crystal & symmetry & case & functional & remark & result \\
\hline
C diffusion in bulk Ru & - & - & DFT-PBEsol & the same calculation in r2SCAN missed its lab check & energy of C in the substitutional position above its ground-state configuration there 2.12 eV; relative energy of interstitial C, referenced to the most stable C state there 0.00 eV \\
dissociation of adsorbed AlHF$_{2}$ into adsorbed AlHF and F on Ir(111) & - & - & harmonic transition-state theory on r2SCAN+rVV10//rev-vdW-DF2 & the same calculation in rev-vdW-DF2 missed its lab check on barriers; a bond is so stretched that an adsorbate may be little more than its pieces; no saddle was found on the path & log10(k$_{1}$/s⁻¹), forward step, T = 200 °C 0.9; log10(k$_{1}$/s⁻¹), forward step, T = 300 °C 3.1; log10(k$_{1}$/s⁻¹), forward step, T = 400 °C 4.6 \\
the gas-phase ion-pair formation e⁻ + YCl2(NHtBu) → YCl2⁻ + NHtBu⁺ (rearranged) + e⁻ & - & - & r2SCAN-D4//ωB97X-D3(BJ) & not checked against measurements & 0 K thermochemical threshold energy 7.79 eV \\
freestanding (110)-oriented rutile GeO$_{2}$ (P42/mnm) film 4 cation layers thick & - & p(2×1), 1 × (3 O → 2 N) per face per 36 Å² cell & one-shot HSE06 on r2SCAN+rVV10 orbitals and geometries & not checked against measurements; the k-mesh can miss a band edge & VBM depth below the mean vacuum level of the two faces 7.64 eV; electron affinity referenced to the mean vacuum level of the two surfaces 5.59 eV; calculated bandgap energy (counting any surface states) 2.1 eV \\
Be-Ge co-doped wurtzite GaN with 25% Be and 25% Ge on the cation sites & - & σ = 0, monodomain, single SQS configuration, Ga$_{24}$Be$_{12}$Ge$_{12}$N$_{48}$ & DFT-HSE06 & not checked against measurements & piezoelectric tensor component e$_{33}$ 0.52 C m⁻²; piezoelectric tensor component e$_{31}$ -0.24 C m⁻²; piezoelectric tensor component e$_{15}$ -0.16 C m⁻²; piezoelectric modulus e$_{31}$,f of a laterally clamped film -0.35 C m⁻² \\
CuAl2 & I4/mcm & randomly placed Ru atoms on Cu sites, 2.9 per 100 lattice sites, or 9% of the Cu sites, atoms at rest, averaged over directions & LDA + Kubo-Greenwood on PBEsol geometries & - & residual electrical resistivity 18.2 μΩ·cm; ratio of residual resistivity ρ$_{0}$ to defect content 6.4 μΩ cm per % of sites \\
gas-phase abstraction Rh(acac)3 + CH3 → Rh(CH3C(O)CHC(CH2)O)(acac)2 + CH4 & - & acac: acetylacetonate & PBE0-D3(BJ)//ωB97X-D3(BJ) & the same calculation in ωB97M-V missed its lab check on activation energies & doublet TS enthalpy relative to isolated reactants (T = 298 K) 21.6 kJ mol⁻¹ \\
titanium-doped HfO$_{2}$ in the polar Pca2_1 phase, Ti on 12.5% of cation sites & - & +2% biaxial strain relative to the polar phase's (111) plane, lowest-energy orientation for this phase, one Hf$_{28}$Ti$_{4}$O$_{64}$ SQS cell & r2SCAN+rVV10 & - & volume per cation 33.42 Å3; average biaxial film stress σ$_{f}$ (compressive negative) 4.7 GPa \\
Cl substituting for Al at the coincidence interface of RuAl(110) with O-terminated α-quartz SiO2(0001) & - & substituting for Al 0.6 Å from the interface plane, one solute atom per 1.26 nm², matched at 10:6 surface cells, rotated by 0°, SiO2 strained by 1.1% and -1% & DFT-r2SCAN & not checked against measurements; an idealized interface, with no sites tried inside the SiO2; the partner has distorted; may not be fully relaxed; the host has moments that may be an artifact; the interface was relaxed in a higher electronic state & E$_{seg}$ vs. substitutional solute in bulk RuAl (E$_{seg}$ < 0: segregation favored) -3.73 eV \\
h-BN & No. 194 & B$_\text{N}$-B$_\text{N}$ complex, at the measured lattice, charge -1, spin 1/2, about Cs symmetry, nucleus: N with 3 B at 1.38 to 1.43 Å, 2.53 Å from the atom with the most spin & PBEsol on HSE06 geometries & - & ¹⁴N isotropic hyperfine coupling constant -1.49 MHz; axial part b of the ¹⁴N hyperfine interaction (A∥ = a$_{iso}$ + 2b) -0.29 MHz; ¹⁴N nuclear quadrupole coupling constant 1.14 MHz; spin-up minus spin-down electron count in the atom's Voronoi cell -0.002 electrons \\
OH⁻-induced splitting of TiF$_{3}$-OTi(OH)$_{3}$ (TiO$_{2}$ model cluster) at its Ti–O bond under aqueous conditions & - & reactants plus 3 explicit H2O, etchant conc. 1 M, hydrolysis route & r2SCAN-D4/SMD//B3LYP-D4 & this method missed its lab check; the change with temperature is unreliable; rough, as its top isn't a saddle; the metal has fewer neighbors than in many solids, so may react far more easily than its film; the metal may hold too few waters; ωB97M-V's barriers on metals are below measured ones; forms with a further bridge, which can be much lower, were left out & log₁₀(k$_{TST}$/s⁻¹) per bond (80 °C, [etchant] = 1 M) 8.2 \\
insertion reaction B(CH$_{3}$)$_{3}$ + SiCl$_{2}$ → CH$_{3}$B(CH$_{3}$)SiCl$_{2}$CH$_{3}$ in the gas phase & - & - & ωB97M-V on a saddle from the learned potential OrbMol-v2 & not checked against measurements; DFT didn't confirm this saddle & singlet TS electronic energy with respect to the isolated reactants -13.2 kJ mol⁻¹ \\
one H sitting in an O vacancy of amorphous In-Sc oxide having In:Sc = 5:1 & - & - & DFT-HSE06 & a learned potential made the glass; not checked against measurements; leaves out levels buried in the valence band; some of its traps are shallow in r2SCAN, and may ionise in a larger cell & σ$_{sites}$ of the occupied KS defect level, charge -1 0.34 eV \\
HfZrO4 & Pc & Y on Zr's site, polar orthorhombic phase, Hf and Zr in alternate (001) planes, charge 0, spin 1/2, about C1 symmetry, nucleus: O with 2 Hf at 2.05 to 2.28 Å and 1 Zr at 2.18 Å, 2.39 Å from the atom with the most spin & r2SCAN on HSE06 geometries & a lower, rearranged state exists; in a test radical the isotropic part was over 25% off the all-electron value & ¹⁷O A$_{iso}$ -46.5 MHz; anisotropic ¹⁷O hyperfine coupling constant b (A∥ = a + 2b) -45.3 MHz \\
coherent periodic TiO$_{2}$/SiO$_{2}$ multilayer in the anatase structure with (001)-oriented layers & - & 5/1 period, free-standing, I-4m2, ideal anatase parent axes, a ≤ b, one domain at 0 K, constant strain & r2SCAN+rVV10 with PBEsol's Born charges and ε∞ & this method missed its lab check; functionals give different space groups & out-of-plane ε$_{r}$ between E = ±1 MV/cm 18.7; out-of-plane polarisation induced by a field of 1 MV/cm 1.57 μC/cm2; out-of-plane ESD at 1 MV/cm 0.78 J/cm³ \\
a free-standing (011) film of 8 cation layers cut from polar orthorhombic (Pca21) ZrO2 & - & polar axis c, with 4 H2O taken up on each face and 1 × (H⁺ taken off on the positive face and H⁺ added on the negative face) per 38 Å² cell & LDA on r2SCAN+rVV10 geometries & not checked against measurements; some molecules are loosely bound and turn easily; sensitive to the arrangement of H & vacuum level offset ΔE$_{vac}$ (positive polar face minus negative polar face) 1.21 eV \\
reaction O2* → 2 O* on Al-terminated D023-ZrAl3(110) & - & - & r2SCAN+rVV10//rev-vdW-DF2 & the same calculation in rev-vdW-DF2 missed its lab check; it probably has a faster way to split; no saddle, as the path falls straight to the products; a reactant or product has no intact minimum & E$_{max}$(proposed path) − E(gas-phase reactant) -3.20 eV \\
ferroelectric orthorhombic HfO$_{2}$ & - & Al$_\text{Hf}$-Ta$_\text{Hf}$ complex, charge +1, spin 1/2, about C1 symmetry, nucleus: Hf with 7 O at 2.04 to 2.26 Å, 3.68 Å from the atom with the most spin & DFT-HSE06 & the electron may be partly the host's own & spin-up minus spin-down electron count in the atom's Voronoi cell -0.001 electrons; integrated d spin density inside the atomic PAW sphere -0.001 electrons \\
zinc-blende GaAs & - & point defect Ta$_\text{i}$, defect charge +2, spin moment 3 μ$_{B}$, phonon-electron scattering not included & HSE06 (partly with r2SCAN force constants) + T-matrix and Boltzmann transport & the same calculation in r2SCAN missed its lab check on dopants that give free carriers; the defect's scattering is probably a little low; leaves out scattering by the defect's spin or reorientation & lattice thermal conductivity at 300 K for a defect concentration of 1 × 10¹⁷ cm⁻³ 46.1 W/(m K); κ$_{ph}$ (T = 300 K, n$_{def}$ = 1 × 10¹⁸ cm⁻³) 45.4 W/(m K); lattice heat conductivity for 1 × 10¹⁹ defects per cubic centimeter at 300 K 40.1 W/(m K); lattice thermal conductivity κ$_{L}$ (300 K, 1e20 defects/cm³) 22.6 W/(m K); κ$_{L}$ at 300 K with 1 × 10²¹ defects/cm³ 8.08 W/(m K) \\
α-Al2O3 & R-3c & Sn on Al's site, net spin 1 μB at charge 0 and 0 μB at charge -1 & DFT-r2SCAN & one charge is never the lowest (negative U); this method missed its lab check & (-1/0) acceptor level above the valence band 4.98 eV; (-1/0) acceptor level below the conduction band 2.17 eV \\
a-InGaO (In:Ga = 2:1) & - & O atom (bonded to 2 In and 1 Ga; 2.92 Å from the defect) at an O vacancy with one H 2.6 Å away (charge -1; as H on metal; the missing O was bonded to 3 In and 1 Ga; the metals nearest to the vacant site are In at 1.7 Å, Ga at 2.2 Å, In at 2.2 Å, Ga at 2.5 Å and Ga at 3.5 Å) & DFT-r2SCAN & not checked against measurements; a learned potential made the glass; metals trap two of the electrons, and in HSE06 such forms are almost never as stable as charge +1; without the cell's charged background, about 0.2 eV higher per unit of positive charge; with the core hole its sign may differ & initial-state O 1s core-level binding energy shift relative to the O average in the defect-free film 0.19 eV; O 1s BE shift (initial state only, same atom, defective minus pristine) 0.44 eV \\
amorphous phase of In-Ga-Zn-O with 4:1:1 cation stoichiometry & - & Zn atom (bonded to 5 O at 1.96 to 2.35 Å), defect-free, melt-quenched sample 5 & HSE06 on r2SCAN geometries & such values missed their lab check; a learned potential made the glass & ⁶⁷Zn C_Q 11.4 MHz \\
hydroxylated α-cristobalite SiO$_{2}$(101) (single silanols, 4.9 OH/nm²) & - & band of the Si-O stretch of OH bonded to Si (mixed with the bend of OH bonded to Si; motion of the slab's own bonds; 5 modes per cell) at the reacting site before the step O-H* + SiH2I2 → O-SiH2I* + HI, lateral cell size 1.6 nm² & DFT-PBEsol & such values missed their lab check in r2SCAN+rVV10 & harmonic vibrational frequency (intensity-weighted average) 905 cm-1 \\
low-density non-crystalline InGaZnO$_{4}$ (mass density 5.24 g/cm³) & - & Zn atom (neighbours O at 1.93 and 1.96 Å; H at 1.62 Å; nearest metal Ga at 2.65 Å; 1.59 Å from the defect) at an O vacancy with one H 2.4 Å away (charge -1; as H on metal; the missing O was bonded to 1 Ga and 2 Zn; the metals nearest to the vacant site are Zn at 1.5 Å, Ga at 1.6 Å, Zn at 1.6 Å, Zn at 3.5 Å and Ga at 3.6 Å) & LAK ΔSCF on r2SCAN geometries & not checked against measurements; a learned potential made the glass; metals trap two of the electrons, and in HSE06 such forms are almost never as stable as charge +1; without the cell's charged background, about 0.2 eV higher per unit of positive charge & Zn 2p core-level binding energy shift relative to the Zn average in the defect-free film -0.30 eV \\